{"formula": "ZrCuSn", "sg": "P63mc", "xc": "r2SCAN", "formation enthalpy [eV per atom]": -0.4}
{"formula": "Br3 Cs1 Sn1", "sg": "Cmcm, No. 63", "xc": "r²SCAN+rVV10", "formation enthalpy [eV per atom]": -1.3}
{"formula": "O2 Pr2 Te1", "sg": "I4/mmm, No. 139", "xc": "r2SCAN", "formation enthalpy [eV per atom]": -3.1}
{"formula": "Cl3 H1 S1 Tl4", "sg": "R3m, No. 160", "xc": "r²SCAN+rVV10", "formation enthalpy [eV per atom]": -0.9}
{"formula": "Hg1 Mg2 Ra3", "sg": "P4/mmm, No. 123", "xc": "PBEsol", "formation enthalpy [eV per atom]": -0.2}
{"formula": "F1 Sb1 Sr1 Zn1", "sg": "P4/nmm, No. 129", "xc": "HSE06", "formation enthalpy [eV per atom]": -1.9}
{"formula": "Cs1 Te3 Y1 Zn1", "sg": "Cmcm, No. 63", "xc": "r2SCAN", "formation enthalpy [eV per atom]": -1.3}
{"formula": "Al1 As1 Cl8", "sg": "F-43m, No. 216", "xc": "r²SCAN+D4", "formation enthalpy [eV per atom]": -1.1}
{"formula": "F6 Pb1 Po1", "sg": "Fm-3m, No. 225", "xc": "r²SCAN+rVV10", "formation enthalpy [eV per atom]": -2.4}
{"formula": "Cl1 F2 Rb1", "sg": "I4/mcm, No. 140", "xc": "r²SCAN+rVV10", "formation enthalpy [eV per atom]": -1.8}
{"formula": "As2 Ba1 Pt1", "sg": "Cmcm, No. 63", "xc": "r2SCAN", "formation enthalpy [eV per atom]": -1.0}
{"formula": "Au1 Br2 Cl1 Rb1", "sg": "C2/m, No. 12", "xc": "r²SCAN+rVV10", "formation enthalpy [eV per atom]": -1.1}